crystal  symmetry  case  functional  remark  total magnetic moment per atom [Bohr magnetons per atom]  experiment
rutile-type iron(II) fluoride  -  +2% equibiaxial strain in (001), other strain components zero  HSE  -  0.00  FeF2 (amorphous): saturation moment per atom 1.3 μB (film, approximate; saturated at high field, below 21 K, magnetization)
Mo1 Re1 Te4  P-6m2  -  DFT-LDA  -  0.00  -
Cu2 Ga1 Mn1 Se4  I-4  -  GGA-PBEsol  -  0.50  -
B1 C1 Gd3 Ni7  P63/mmc  -  PBE+U  -  1.80  -
S7 Se1 V4  R3m  -  GGA-PBE  -  0.27  -
Mn1 P1 Sb1 V1  P3m1  pressurized to 2 GPa  AM05  -  0.44  -
CrTe2  -  sheet  GGA-PBE  not the ground state  0.80  -
FeCo  R-3m  on the lattice of FePd  GGA-PBEsol  -  2.22  unstrained FeCo (CuZn type, Pm-3m): saturation moment per atom 2.35 μB (0 K, ordered state)
Sb2 Se3 V3  P-62m  uniaxial strain ε = +2.4% along [0001]  AM05  -  0.42  -
Ag1 Co4 Rh1  P-6  -  r²SCAN  -  1.41  -
NiPd  P-3m1  -  LAK  -  0.56  -
RuAu4  R-3m  +1.5% biaxial strain in the (0001) plane, other dimensions held  GGA-PBE  -  0.24  -
Cr3 Se4  -  2D slab  HSE  -  1.43  -
Co1 Fe2 Pt1  Cmcm  +4.5% [010]/[100] shear strain  GGA-PBEsol  -  1.85  -
Fe1 Ga1 O6 Sb2  R3  -  HSE  -  0.50  -
C1 F1 K1 Mn1 O3  P-6m2  -  DFT-LDA  not the ground state  0.71  -